tetragonal cesium manganese oxide (CsMn2O4) in No. 82 by r²SCAN+U → heat of formation -1.74 eV atom⁻¹
orthorhombic lutetium tantalum boride (LuTa2B4) in No. 71 by DFT (PBE) → heat of formation -0.75 eV atom⁻¹
tetragonal copper gold vanadium sulfide (Cu2AuVS4) in No. 111 by r2SCAN meta-GGA → net magnetic moment μ 0.00 μ_B/atom
monoclinic sodium copper manganese oxide (Na4CuMn5O10) in No. 12 by r2SCAN meta-GGA → mean atomic volume 10.9 Å^3/atom